With r²SCAN, we obtain for an O vacancy near the interface of HfO2/SiO2 on Si(001) (model 2) (2.4 Å into the amorphous SiO2 from interface 3, the second interface of SiO2 with HfO2, at a site bonded to 2 Si, Fermi level at the VBM of Si, against O2 molecules) (remark: one site in one model; not checked against measurements) a defect formation energy in charge state +2 of 7.67 eV and a defect formation energy in charge state 0 of 5.90 eV.